Calculated properties

Q: What does HSE06 give for the (010) surface of La2AgF8 (C2/m) (11.3 Å film) (remark: doubtful: it includes the strain energy of another functional's geometry)?
A: The surface energy γ is 0.4 J/m^2.

Q: What does HSE06 give for P_N in BeLiN (P21/c, No. 14) (substituted fraction x = 1/16)?
A: The lattice parameter along the a axis is 4.599 angstrom, the b lattice parameter is 4.792 angstrom, the cell length c is 5.837 angstrom, the mean dopant–neighbour distance over the 3 closest atoms is 2.063 angstrom and the lattice volume change on a per-atom basis is 5.100 %.

Q: What does r2SCAN+SOC give for the (100) surface plane of PSZr (P4/nmm, No. 129) (film 8.9 angstroms in thickness)?
A: The D(E) averaged from about 0.2 eV below to about 0.2 eV above EF is 0.511 states/eV per atom.

Q: What does r2SCAN give for Cr_Al in AlV3 (Pm-3n, No. 223) (substituted fraction x = 1/8)?
A: The lattice parameter along the a axis is 4.776 angstrom, the mean dopant–neighbour distance over the 12 closest atoms is 2.629 angstrom and the lattice volume change on a per-atom basis is -0.635 %.

Task: estimate the HSE06 result for the (100) surface of BaSO4 (Pnma) (13.3 Å film).
Answer: computed bandgap energy 5.7 eV

Task: estimate the HISS result for Ag_Pd in BaPdSr3 (Pm-3m, No. 221) (x_Ag = 12.5%).
Answer: D(E) averaged from about 0.4 eV below to about 0.4 eV above EF 0.725 states/eV per atom

Q: What does HSE06 give for the (100) surface of MgPt5Pd2 (I4/mmm) (3.9 Å film) (remark: doubtful: it includes the strain energy of another functional's geometry)?
A: The surface energy γ is 1.9 J/m^2.

Q: What does r2SCAN give for As substituting for Ni in Ni (Fm-3m) (1 in 27) (remark: doubtful)?
A: The total spin moment ms of the cell is 17.6 μ_B.

Task: estimate the PET-OMat-S (machine-learned potential) result for Li3MgO (R-3m, No. 166).
Answer: volume per atom 14 A^3/atom

Q: What does LDA give for Y4RhAl (F-43m) (remark: doubtful: it includes the strain energy of another functional's geometry)?
A: The ΔHf is -0.5 eV/atom.

Q: What does SOGGA11 give for a neutral Sc vacancy in Y2Sc2In3N7 (C2/m) (42-atom cell, from the pure elements) (remark: doubtful: it includes the strain energy of another functional's geometry)?
A: The ΔEf is 10.4 eV.

Q: What does BEEF-vdW give for AlCuIn4Se8 (P-42m, No. 111)?
A: The incompressibility is 27 GPa.

Task: estimate the HSE03 result for the (11-20) surface plane of Al6CuNiPt2 (P3m1, No. 156) (film 8.3 angstroms in thickness).
Answer: work function Φ 4.8 eV

Q: What does SevenNet-0 (machine-learned potential) give for Cr23C6-type B6Fe23?
A: The ΔHf is -0.2 eV/atom.

Q: What does HSE06 give for Y2Fe2CSi2 (C2/m)?
A: The volume per atom is 15 A^3/atom.

Task: estimate the r2SCAN+D3(BJ) result for Au2BrI (P42cm).
Answer: conduction-band effective mass 0.50 m_0

Task: estimate the HISS result for the (110) surface plane of Co4FeNi8 (C2/m, No. 12) (film 9.5 angstroms in thickness).
Answer: computed bandgap energy 0.0 eV

Task: estimate the r2SCAN result for AlAuS2 (R-3m, No. 166).
Answer: mh* (harmonic average over directions) 0.624 m_0

Q: What does PBEsol give for C2Hf4MoN4Nb (P1, No. 1)?
A: The volume per atom is 11 A^3/atom.

Q: What does r2SCAN+rVV10 give for β-Si2W?
A: The computed electronic gap between occupied and empty levels is 0.147 eV.

Task: estimate the PET-MAD-S 1.6+D3(BJ) (machine-learned potential) result for S2Se4Sn2Zr (Cm, No. 8).
Answer: incompressibility 35 GPa

Task: estimate the r2SCAN+D3(BJ)-ATM result for TiClI2 (Cmcm).
Answer: highest spin moment of any atom 0.872 μ_B

Q: What does r2SCAN give for the (110) surface plane of AlCo2Si (P4/mmm, No. 123) (film 11.4 angstroms in thickness)?
A: The work function Φ is 5.0 eV.

Q: What does r2SCAN give for the (10-11) surface plane of Co6Ti7 (R-3m, No. 166) (film 8.3 angstroms in thickness)?
A: The work function Φ is 3.8 eV.

Q: What does r2SCAN give for a (001) film of CaIrO3 (with a thickness of about 10 Å)?
A: The computed bandgap energy is 0.0 eV.

Task: estimate the HSE06 result for a (110) film of CoFe5Ni4 (~8 Å slab cut parallel to the {310} planes of the tetragonal parent structure) (remark: doubtful: the cells may be in different spin or electronic states, so their differences needn't come from the stated change).
Answer: D(E) averaged from about 0.2 eV below to about 0.2 eV above EF 0.284 states/eV per atom and spin polarisation of the electronic states near the Fermi level -32.18 %

Q: What does HSE06 give for the (100) surface plane of Ga2Ni5Si (I4/mmm, No. 139) (film 3.6 angstroms in thickness)?
A: The computed bandgap energy is 0.0 eV.

Q: What does r2SCAN+rVV10 give for W_Mo (next to 6 Se) in a sheet of Mo2NbSe4Te2 (substituted fraction x = 1/6) (remark: doubtful: the cells may differ in a second way, such as a distortion that only some of them made, so their differences needn't come from the stated change)?
A: The substitution energy E_sub is 0.4 eV.

Q: What does rMS-RPBEl give for Cu5Ru (C2/m, No. 12)?
A: The D(E) averaged from about 0.2 eV below to about 0.2 eV above EF is 0.481 states/eV per atom.

Q: What does HSE06 give for GdIn (R-3m)?
A: The D(E) averaged from about 0.4 eV below to about 0.4 eV above EF is 0.530 states/eV per atom, the spin polarisation of the electronic states near the Fermi level is 17.97 % and the highest spin moment of any atom is 7.193 μ_B.

Q: What does r2SCAN give for ordered Hf0.5Zr1.5C (P-3m1, No. 164)?
A: The lattice parameter along the a axis is 6.630 angstrom and the cell length c is 5.413 angstrom.

Q: What does rVV10 give for a sheet of ordered HfS1.5Te0.5 (Pm, No. 6) (1L) (remark: doubtful)?
A: The electron affinity is 5.0 eV.